First-principles data

Cd2MnSn2 in No. 74 by GGA-PBE => magnetic moment per atom 0.0 μB per atom
VW2NbS8 in No. 25, (010) biaxial strain, ε = +1.6% by r2SCAN+D3(BJ)-ATM => magnetic moment per atom 0.1 μB per atom
PdCoNi in No. 107 by revTPSS => magnetic moment per atom 1.0 μB per atom
Li2NbOsO6 in R3, -0.8% biaxial strain in the (0001) plane by GGA-PBEsol => magnetic moment per atom 0.1 μB per atom
Ti6Co8Ni8Ge7 in No. 225 by GGA-PBE => magnetic moment per atom 0.0 μB per atom
V2O2Te in No. 109, pressure: 15 GPa by LDA+U => magnetic moment per atom 0.7 μB per atom
Sr2SnMnO6 in P4/mmm by r²SCAN (remark: not the ground state) => magnetic moment per atom 0.3 μB per atom
praseodymium cuprate in No. 139, under +2.4% shear between [100] and [001] by GGA-PBEsol => magnetic moment per atom 0.5 μB per atom
Li3Mn5Ag4O12 in No. 12 by r²SCAN => magnetic moment per atom 0.2 μB per atom
FePt2Co in P4/mmm by GGA-PBEsol => magnetic moment per atom 1.4 μB per atom
ordered MnZr0.5Ti0.5O3 in No. 146, (0001) biaxial strain, ε = -1.5% by GGA-PBE => magnetic moment per atom 0.0 μB per atom
Hf4Zr3Mn in No. 25, under +1.12% shear between [001] and [010] by GGA-PBE => magnetic moment per atom 0.4 μB per atom
Ti2FeAlO6 in No. 25 by r2SCAN+rVV10 => magnetic moment per atom 0.6 μB per atom
BaFe2HfO6 in R32 by r²SCAN (remark: not the ground state) => magnetic moment per atom 1.0 μB per atom
cobalt aluminide in No. 187 by GGA-PBE => magnetic moment per atom 0.3 μB per atom
CoAuAg2 in No. 25, ferromagnetic order by LDA => magnetic moment per atom 0.4 μB per atom
FeB-type manganese monoboride in No. 62 by PW91 => magnetic moment per atom 0.9 μB per atom [experimental value: saturation moment per atom 0.96 μB]
RhCo3 in P-6m2 by GGA-PBE => magnetic moment per atom 1.4 μB per atom
Mn3Ge in Pm-3n, +2% uniaxial strain along [001] by RPBE => magnetic moment per atom 0.6 μB per atom [experimental value: unstrained Mn3Ge (D0_22, I4/mmm): saturation moment per atom 0.23 μB (298 K, composition Mn3.4Ge)]
CoAgAl2 in P4/mmm by GGA-PBEsol => magnetic moment per atom 0.1 μB per atom
CoNiCu in P3m1, -3% uniaxial strain along [1-100], other dimensions held by GGA-PBE => magnetic moment per atom 0.7 μB per atom
TiPtAl2 in No. 225, uniaxial ε_[110] = +1%, ε⊥ = 0 by AM05 => magnetic moment per atom 0.5 μB per atom
Sr2VSO6 in No. 2 by PBE+U => magnetic moment per atom 0.0 μB per atom
Mn2RhCo in No. 225 by GGA-PBEsol => magnetic moment per atom 2.0 μB per atom
CrFeTeO6 in No. 102 by PBE+U => magnetic moment per atom 0.2 μB per atom
low-temperature 4H-strontium manganite by GGA-PBE (remark: not the ground state) => magnetic moment per atom 0.6 μB per atom
HfTi2VO8 in P2, -0.8% biaxial strain in the (010) plane by WC => magnetic moment per atom 0.1 μB per atom
MnBi2S2Te2, sheet by GGA-PBEsol => magnetic moment per atom 0.7 μB per atom
Mg17Eu2Ru4 in No. 121 by PBE+U => magnetic moment per atom 0.6 μB per atom
Mn3CoNi4 in Cmmm, -1.6% biaxial strain in the (001) plane by GGA-PBE (remark: doubtful) => magnetic moment per atom 1.8 μB per atom
Co2PdNi2 in No. 166, (0001) biaxial strain, ε = +2% by GGA-PBE => magnetic moment per atom 1.0 μB per atom
Cd2CrO4 in No. 55 by PBE+U => magnetic moment per atom 0.0 μB per atom